Compound	Case	Functional	Remark	Mean distance from C to 4 Ge neighbours (for the defect's C, 64-site cell, one k-point) [Å]	Mean distance from F to 2 Ge neighbours (for the defect's F, 64-site cell, one k-point) [Å]
diamond-cubic Ge	(C_Ge + F_i) complex, C2v center of charge -1, computed at the host's experimental unit-cell dimensions	RPBE	the cell may be too small	2.107	2.192